Calculated properties

When PbPd3 (space group Pm-3m) is calculated with DFT (PBEsol), the electronic density of states near the Fermi level (within about 0.2 eV) is 0.326 states/eV per atom, the average Fermi velocity is 2.217 10⁵ m/s, the isotropic shear modulus μ (Hill approximation) is 55.01 GPa, the isotropic Young's modulus in the Voigt–Reuss–Hill (VRH) scheme is 148.1 GPa, the elastic tensor component C11 is 212.0 GPa and the elastic tensor component C12 is 133.9 GPa.
We ran r2SCAN meta-GGA on CY2 (space group R-3m) (+1.5% biaxial strain in the (0001) plane) and found that its electronic density of states near the Fermi level (within about 0.2 eV) is 0.788 states/eV per atom, its average Fermi velocity is 2.140 10⁵ m/s, its Drude plasma energy ħω_p along the c axis is 1.215 eV, its product of resistivity and electron mean free path, averaged over directions is 24.25 10⁻¹⁶ Ω m², its basal-plane ρλ is 18.60 10⁻¹⁶ Ω m² and its ρλ along the c-axis is 61.83 10⁻¹⁶ Ω m².
We ran DFT (PBEsol) on Heusler InMgNi2 and found that its electronic density of states near the Fermi level (within about 0.2 eV) is 0.591 states/eV per atom, its average Fermi velocity is 5.769 10⁵ m/s, its isotropic shear modulus μ (Hill approximation) is 43.54 GPa, its isotropic Young's modulus in the Voigt–Reuss–Hill (VRH) scheme is 116.7 GPa, its elastic tensor component C11 is 140.8 GPa and its elastic tensor component C12 is 112.5 GPa.
When hexagonal close-packed Zn is calculated with r2SCAN meta-GGA, the electronic density of states near the Fermi level (within about 0.2 eV) is 0.185 states/eV per atom, the average Fermi velocity is 14.51 10⁵ m/s, the Drude ħω_p (rms average over x, y and z) is 9.163 eV, the basal-plane Drude plasma energy ħω_p is 8.089 eV, the Drude plasma energy ħω_p along the c axis is 11.00 eV and the product of resistivity and electron mean free path, averaged over directions is 9.625 10⁻¹⁶ Ω m². Measurements on Zn (P63/mmc) find a plasma energy of 10.01 eV and a plasma energy of 10 eV.
We ran DFT-LDA on rock-salt CHf and found that its electronic density of states near the Fermi level (within about 0.2 eV) is 0.143 states/eV per atom, its Drude ħω_p (rms average over x, y and z) is 3.513 eV and its product of resistivity and electron mean free path, averaged over directions is 27.69 10⁻¹⁶ Ω m².
We ran DFT (PBE) on Ru2Ti3 (space group I4/mmm) and found that its electronic density of states near the Fermi level (within about 0.2 eV) is 0.512 states/eV per atom.
We ran DFT (PBEsol) on hcp Lu and found that its electronic density of states near the Fermi level (within about 0.2 eV) is 1.586 states/eV per atom, its average Fermi velocity is 3.337 10⁵ m/s, its Drude ħω_p (rms average over x, y and z) is 4.417 eV, its basal-plane Drude plasma energy ħω_p is 3.733 eV, its Drude plasma energy ħω_p along the c axis is 5.537 eV and its product of resistivity and electron mean free path, averaged over directions is 9.336 10⁻¹⁶ Ω m².
We ran DFT (PBE) on AlCuRh2 (space group Pmm2) and found that its electronic density of states near the Fermi level (within about 0.2 eV) is 0.590 states/eV per atom and its average Fermi velocity is 4.314 10⁵ m/s.